First-principles data

Crystal, Space group, System, Theory, Remark, Result
Ga5AlAs2Sb4, Pm, "neutral Sb interstitial, 24-atom cell, from the pure elements", PET-MAD-S 1.6 (machine-learned potential), -, E_f 3.53 eV
Pd6AgSb, "P4/mmm, tetragonal", "point defect V_Ag⁰, 32-atom cell, from the pure elements", r2SCAN+rVV10, doubtful: it includes the strain energy of another functional's geometry, E_f 1.76 eV
YSeF, "P63/mmc, hexagonal", "(11-20) slab, 9.9 Å film", r2SCAN+SOC, -, electron affinity χ 3.87 eV
Sc2AsSe, -, "(11-20) film, about 10 Å thick ({110} on the underlying cubic axes), with Lu for the outermost Sc", DFT-r2SCAN, -, "near-Fermi-level density of states (DOS, window half-width ≈ 0.2 eV) 0.465 states/eV per atom"
Ga2Al2Te3Se3, "P1, triclinic", -, GW (G0W0 from HSE06), -, calculated band gap E_g 1.73 eV
chalcopyrite MgSiP2, -, "point defect W_Si, 1 in 10", DFT-HSE06, -, unit-cell edge length a 5.698 angstrom; lattice constant c 10.32 angstrom; avg. dopant–NN distance (4 neighbors) 2.308 angstrom; relative variation of the volume per atom 1.098 %
Ga2AlNP2, "I-4m2, tetragonal", -, HISS, -, calculated band gap E_g 1.90 eV
CuPS3, "C2/m, monoclinic", -, DFT (LDA), doubtful: it relaxed to a cell whose proportions differ from the given one's by over 8%, formation energy per atom -0.35 eV per atom
Au3SnP7, "P21/m, monoclinic", "point defect Sb_P (site 3 of 4), 1 in 28", DFT-HSE06, -, calculated maximum gap around the Fermi energy 0.425 eV; calculated gap between the highest occupied and lowest unoccupied levels 0.425 eV
Zn4STe2Se, "Pm, monoclinic", -, DFT-PBEsol, -, average electron effective mass 0.11 m₀
Al4As3Sb, "Amm2, orthorhombic", "point defect V_Al⁰ (site 2 of 5), 48-atom cell, from the pure elements", DFT-PBEsol, doubtful, E_f 2.73 eV
MgLaRu, "P-62m, hexagonal", "(10-10) slab, 18.8 Å film", DFT-HSE06, -, calculated band gap E_g 0.00 eV